{"compound": "hydroxylated h-La₂O₃(0001) with 10.0 OH nm⁻²", "system": "N atom (in C4H13HfN2O; bonded to 2 C and Hf; accepting an H bond from O; one of 2 alike) of the adsorbed product of the step O-Hf(NMe2)3* + H2O → O-Hf(NMe2)2(OH)* + HNMe2 (earlier: Hf(NMe2)4 binds at O-H and loses NMe2 as HNMe2), adsorbed at a surface density of 0.83 × 10¹⁴ per cm²", "method": "PBEsol ΔSCF on r²SCAN+rVV10 geometries", "remark": "its lab check passed, but had no case like this; one of several forms of this termination; the surface is metastable, as it has a lower form; the product may have lower forms; a little less sure, as it converged slowly", "core-level N 1s binding energy (from the vacuum level of the adsorbate-free surface, calibrated to one measured line) [eV]": 401.07}
{"compound": "H/Si(110) surface, H-covered everywhere but the reaction site", "system": "reaction SiH4(g) → SiH3* + H* (dissociative adsorption) at two top atoms that face each other across a trough (bare Si and bare Si), periodic surface cell, 1.25 nm²", "method": "rev-vdW-DF2//r²SCAN+rVV10", "remark": "r2SCAN+rVV10 missed its lab check on barriers; a barrierless path may exist", "activation barrier (from the adsorbed state) [eV]": 0.05, "transition-state energy (relative to the separated reactants) [eV]": -0.13, "reverse barrier [eV]": 2.21, "overall barrier (largest rise from any state to a later one) [eV]": 0.05}
{"compound": "normal-density SiO₂ continuous random network generated by bond switching", "system": "one HF molecule, energetically preferred site in one glass model, centered 2.63 Å from the nearest atom of the unperturbed network, closest approach H–O at 1.70 Å", "method": "rev-vdW-DF2 on r²SCAN+rVV10 geometries", "remark": "not checked against measurements; the glass is a bond-switching model", "solution energy (from the free gas, negative if bound) [eV]": -0.50}
{"compound": "hydroxylated monoclinic HfO2(-111), with 2.3 terminal OH, 2.3 bridging OH and 2.3 H2O per nm²", "system": "reaction O-H* + WF6 → O-WF5* + HF (first ligand exchange), 1.31 nm² cell", "method": "HSE06-D3(BJ)//r²SCAN+rVV10", "remark": "not checked against measurements; includes a rearrangement of the surface", "adsorption energy before reaction (negative if bound) [eV]": -2.61}
{"compound": "Pca2₁ HfO₂ with 6.25% Sn on the cation sites", "system": "film orientation (001), 0% biaxial strain, single quasi-random Hf₃₀Sn₂O₆₄ supercell, lowest unconstrained path located for switching 32 formula units", "method": "r²SCAN+rVV10", "remark": "not checked against measurements", "switching barrier [meV per formula unit]": 39.9}
{"compound": "C", "space_group": "Fd-3m", "system": "interstitial C, charge +1, D2 but nearly D2d symmetry", "method": "RPBE at r²SCAN's lattice", "bond length C-C (the shortest at the defect) [Å]": 1.288}
{"compound": "AlN(101̄0) with 1 ML NH₂ atop surface Al and 1 ML H atop surface N (one per site)", "system": "band of the wag of NH2 bonded to Al (mixed with the rock of NH2 bonded to Al; the higher in wavenumber of 2 such; one mode per cell) at the reacting site before the step N-H* + N-Hf(NH2)3* → (N)2Hf(NH2)2* + NH3 (earlier: HfCl4 binds at N-H and loses Cl as HCl, then NH3 replaces the grafted group's Cl with NH2, releasing HCl (three times)), supercell cross-section 0.9 nm²", "method": "r²SCAN+rVV10", "harmonic wavenumber [cm-1]": 674}
{"compound": "Ti", "space_group": "P63/mmc", "system": "free-standing 1.27 nm thick (10-10) film, 10 atomic layers, both faces Ti-terminated and cut 0.85 Å above the next layer, 300 K, current along [1-210]", "method": "PBEsol on rescaled r²SCAN geometries", "remark": "not checked against measurements; functionals differ widely on its moments", "ballistic conductance per width (Fermi level shifted by -0.2 eV) [G₀/nm]": 10.0, "ballistic conductance per width (Fermi level shifted by -0.1 eV) [G₀/nm]": 12.3, "ballistic conductance per width (Fermi level shifted by +0.1 eV) [G₀/nm]": 13.7, "ballistic conductance per width (Fermi level shifted by +0.2 eV) [G₀/nm]": 16.3}
{"compound": "gaseous W(OMe)2", "system": "name: dimethoxotungsten", "method": "G0W0@ωB97X-D3(BJ)//ωB97X-D3(BJ)", "remark": "not checked against measurements; a ground state's spin is unsure", "binding energy of occupied level 7 (counted from the highest, with levels of like energy grouped) [eV]": 16.0, "binding energy of occupied level 8 (counted from the highest, with levels of like energy grouped) [eV]": 17.3, "binding energy of occupied level 9 (counted from the highest, with levels of like energy grouped) [eV]": 22.3, "binding energy of occupied level 10 (counted from the highest, with levels of like energy grouped) [eV]": 23.0, "binding energy of occupied level 11 (counted from the highest, with levels of like energy grouped) [eV]": 30.5, "binding energy of occupied level 12 (counted from the highest, with levels of like energy grouped) [eV]": 31.3}
{"compound": "a free-standing (101) film of 6 cation layers cut from anatase (I41/amd) TiO2", "system": "2×1 cell, bare, doped with 2 Nd for Ti and 1 O vacancy per 39 Å² cell, dopants in the second cation layer", "method": "one-shot HSE06 on r²SCAN+rVV10 orbitals and geometries", "remark": "not checked against measurements; includes a move of the O vacancy to the surface; one-shot gaps come out too wide in this compound; the k-mesh can miss a band edge; 4f levels left out", "electron affinity (face near the dopants) [eV]": 3.86, "electron affinity (far face) [eV]": 4.11, "calculated band gap (counting any surface states) [eV]": 4.29}
{"compound": "CH₂OH(ad) on an Ir(211) slab preloaded with 1.6 C5H4Et groups per nm²", "system": "cell cross-section 1.82 nm^2", "method": "optB88-vdW//rev-vdW-DF2", "remark": "the same calculation in rev-vdW-DF2 missed its lab check on clean surfaces", "formation energy (against CH4(g), H2O(g) and H2(g)) [eV]": 0.42}
{"compound": "theta-Al2O3", "space_group": "C2/m", "system": "N on O's site next to interstitial H, charge 0, at a 3-fold site of O, Cs symmetry, atom: the defect's H, with 1 N as neighbours", "method": "r²SCAN", "distance H···O (to the nearest acceptor that the N-H faces) [Å]": 2.22, "distance N···O (to the nearest acceptor that the N-H faces) [Å]": 3, "angle N-H···O (to the nearest acceptor that the N-H faces) [degrees]": 133}
{"compound": "step [SiH₂(OH)(BH₃)]⁻ + S(O)₂(OH)(OOH) → [SiH₂(OH)(OBH₃)]⁻ + H₂SO₄ in aqueous medium", "system": "in pure water, 1 M undissociated molecules, continuum solvation only", "method": "PBE0-D3(BJ)/SMD//B3LYP-D4", "remark": "checked against only a few measurements", "Gibbs energy of reaction at 25 °C [kJ/mol]": -479.6}
{"compound": "amorphous Ga₂O₃", "system": "Ga atom (bonded to 4 O; 3.28 Å from the defect) at interstitial H (charge -1; as H on metal; nearest metals Ga at 1.6 Å, Ga at 1.8 Å, Ga at 2.8 Å, Ga at 2.9 Å and Ga at 3.0 Å)", "method": "r²SCAN", "remark": "not checked against measurements; a learned potential made the glass; usually not the lowest form at this charge; without the cell's charged background, about 0.2 eV higher per unit of positive charge; with the core hole its sign may differ", "initial-state Ga 1s binding-energy shift (relative to its element's mean in the defect-free film) [eV]": 0.11, "initial-state Ga 1s binding-energy shift (relative to the same atom without the defect) [eV]": -0.10}
{"compound": "gaseous CuFCl", "system": "name: chlorofluorocopper", "method": "G0W0@ωB97X-D3(BJ)//ωB97X-D3(BJ)", "remark": "not checked against measurements", "binding energy of occupied level 1 (counted from the highest, with levels of like energy grouped) [eV]": 11.9, "binding energy of occupied level 2 (counted from the highest, with levels of like energy grouped) [eV]": 13.3, "binding energy of occupied level 3 (counted from the highest, with levels of like energy grouped) [eV]": 13.4, "binding energy of occupied level 4 (counted from the highest, with levels of like energy grouped) [eV]": 14.0, "binding energy of occupied level 5 (counted from the highest, with levels of like energy grouped) [eV]": 14.6, "binding energy of occupied level 6 (counted from the highest, with levels of like energy grouped) [eV]": 15.3}
{"compound": "SiH₃Cl on dmap-precovered Ni/Si-terminated NiSi(111) (1.9 dmap/nm²)", "system": "1.54 nm² cell, dmap: 1-dimethylamino-2-propoxide", "method": "rev-vdW-DF2", "remark": "this method missed its lab check on clean surfaces; the layer has a lower arrangement that the search missed", "adsorption energy (negative if bound) [eV]": -0.66}
{"compound": "aqueous oxidation of the Si-P bond of Si(OH)3-PH2 (a cluster model of phosphorus-doped silicon) by HO2⁻", "system": "3 additional explicit water molecules, 1 M etchant, stepwise oxidation", "method": "ωB97M-V/SMD//B3LYP-D4", "remark": "this method missed its lab check; the change with temperature is unreliable", "Gibbs energy barrier at 80 °C (largest rise from the reactants or any minimum reached first) [kJ/mol]": 51.0, "log10 of the Eyring rate per bond in s⁻¹ (80 °C, 1 mol/L of etchant)": 5.3}
{"compound": "tetragonal germanium(IV) oxide", "system": "Ge-site Tc (Tc_Ge), overall spin moment 3 μB when the defect charge is 0, 2 μB when it is -1", "method": "HSE06", "remark": "such barriers missed their lab check, and real ones can be far lower", "classical capture barrier from the configuration-coordinate curves (electron capture at charge 0) [eV]": 0.07, "Marcus capture barrier (electron capture at charge 0) [eV]": 0.07}
{"compound": "amorphous 3:2:1 indium-gallium-zinc oxide", "system": "O atom (bonded to 3 In and 1 Ga; 3.96 Å from the defect) at an O vacancy (charge 0; the missing O was bonded to 3 In; nearest metals In at 1.9 Å, In at 1.9 Å, In at 2.5 Å, In at 3.0 Å and Ga at 3.4 Å)", "method": "LAK on r²SCAN geometries", "remark": "such values missed their lab check; a learned potential made the glass", "quadrupole coupling C_Q of ¹⁷O [MHz]": 3.05}
{"compound": "cubic Mo (molybdenum)", "space_group": "Im3̄m, no. 229", "system": "Al_Mo-B_i pair, separated by 1.96 Å, 4 host atoms adjacent to both, 5 Mo around B, 108-site supercell", "method": "r²SCAN", "shortest B-Mo distance [Å]": 2.00}
{"compound": "interstitial O in non-crystalline InGaZnO₄", "system": "mean over 3 sites with 2 In + 1 Ga + 1 Zn around the defect's anion, Fermi level at the conduction band minimum, against ½O2", "method": "HSE06", "remark": "a learned potential made the glass; not checked against measurements, and a related check on crystals missed", "formation energy (charge -2) [eV]": -1.24}
{"compound": "cassiterite (tin(IV) oxide)", "system": "complex of Sn-site Zn and Sn-site Nb (Zn_Sn–Nb_Sn), charge 0, spin 1/2, about Cs symmetry, nucleus: Sn with 6 O at 2.04 to 2.09 Å, 4.82 Å from the atom with the most spin, mean of 2 alike", "method": "HSE06", "net spin on the atom (in its Voronoi cell) [electrons]": 0.000}
{"compound": "rock salt tantalum(IV) carbide", "system": "Ta-site P (P_Ta)", "method": "RPBE", "remark": "not checked against measurements", "relaxation volume [Å³]": -3.1, "slope of the formation energy with tensile biaxial strain in the (001) plane [meV/%]": 99, "slope of the formation energy with tensile strain under uniaxial stress along [100] [meV/%]": 42}
{"compound": "Al(C₂H₅)₂Cl* on Al-terminated NiAl(100)", "method": "detailed balance with unit sticking on RPBE//rev-vdW-DF2", "remark": "the same calculation in rev-vdW-DF2 missed its lab check on binding energies; some starts fell apart, so it may be short-lived", "log10 of the desorption rate constant in s⁻¹ (200 °C)": 8.0, "log10 of the desorption rate constant in s⁻¹ (300 °C)": 9.7, "log10 of the desorption rate constant in s⁻¹ (400 °C)": 10.8}